Computed values

AmOCl (P4/nmm) / r2SCAN meta-GGA / magnetic moment at the Am site 5.44 Bohr magnetons / magnetic moment at the O site -0.07 Bohr magnetons
MoCrIr6 (P4/mmm) / r2SCAN meta-GGA / magnetic moment at the Mo site 0.30 Bohr magnetons / magnetic moment at the Cr site 2.63 Bohr magnetons
MnTiSe4 (P2/m) / r2SCAN+rVV10 / magnetic moment at the Mn site 3.24 Bohr magnetons / magnetic moment at the Ti site 0.09 Bohr magnetons
FrCe2Br8 (P-1) / r2SCAN+U / magnetic moment at the Ce site 0.59 Bohr magnetons
C16H32CoN2O16P4 (No. 2) / r2SCAN+rVV10 / magnetic moment at the Co site 2.60 Bohr magnetons
V4Mo4Cr (No. 139) / r2SCAN meta-GGA / magnetic moment at the V site 0.44 Bohr magnetons / magnetic moment at the Mo site -0.09 Bohr magnetons / magnetic moment at the Cr site -1.47 Bohr magnetons
RbPbMoF6 (No. 74) / r2SCAN+U / magnetic moment at the Mo site 1.71 Bohr magnetons
KSrMnO4 (No. 19) / r2SCAN+U / magnetic moment at the Mn site 1.53 Bohr magnetons
Li5Ni4CoO10 (C2/m) / r2SCAN+U / magnetic moment at the Co site -0.07 Bohr magnetons
Cs2NaGdP2 (No. 72) / r2SCAN+rVV10 / magnetic moment at the Gd site 7.02 Bohr magnetons / magnetic moment at the P site -0.06 Bohr magnetons
CsPd(SO4)2 (No. 2) / r2SCAN meta-GGA / magnetic moment at the Pd site 0.37 Bohr magnetons
ordered Hf0.75Zr0.25Co2 (No. 160) / r2SCAN meta-GGA / magnetic moment at the Zr site -0.33 Bohr magnetons